According to derived from HSE06+D3, and from a hydrogen-like model (on r2SCAN's band mass), and from the study of a defect (r2SCAN, against HSE06's band edges), F_O in sodium niobate (P212121) has an ionised-donor formation energy ΔEf at the CB minimum of 0.31 eV.
According to HSE06, Zr3N2F6 (P-62m) has a ΔEf of -3.14 eV per atom.
According to r2SCAN+rVV10, Cs3LiCu2MgTe4 (C2/m) has a mean atomic volume of 31.8 A^3/atom.
According to r2SCAN, Cr5B6 (Cmmm) has a modulus of elasticity in shear of 218 GPa and a modulus of elasticity of 509 GPa.
According to r2SCAN, Tm6CuSb2 (P-62m) has a mean atomic volume of 25.7 A^3/atom.
According to r2SCAN, Cs2K2Ge4Ta2O15 (C2) has a mean atomic volume of 16.9 A^3/atom.
According to r2SCAN, a (110)-oriented HfNi4As2 surface (P42/mnm) (spin-unpolarized) has a surface energy of 1.58 J/m².
At the r2SCAN level, K2CuVS4 (Fddd) shows a ΔEf of -1.18 eV per atom.
At the HSE06 level, GeSi3O7 (P32) shows a calculated band gap of 2.63 eV.
According to r2SCAN, a (001)-oriented Lu5Pd2Cu2 surface (I4/mmm) has a surface energy of 1.00 J/m².
At the G0W0 with spin-orbit coupling level, Hg3Zn2Be5Te10 (I-42d) shows a calculated band gap of 2.09 eV.
According to PBEsol, Hf2ZrC2N (P4/nmm) has a mean atomic volume of 12.1 A^3/atom.
At the r2SCAN level, a (01-11)-oriented MgPt2Al2 surface (P-3m1) (remark: on (01−11), nearest to Pt) shows a r2SCAN activation energy for H2 dissociation from the gas phase of 0.2 eV.
According to r2SCAN, GaAlO2 (R-3m) has a modulus of elasticity in shear of 134 GPa and a modulus of elasticity of 320 GPa.
According to r2SCAN+rVV10, BaSiF6 (R-3m) has a mass density of 4.53 g/cm³, an energy relative to competing phases of -183 meV per atom and a cohesive energy (E_coh) of 5.44 eV per atom. In the lab, it shows a density of 4.29 g/cm³ (294 K).
At the r2SCAN level, a (021)-oriented HfAsN surface (Cmcm) shows an electron work function of 4.42 eV.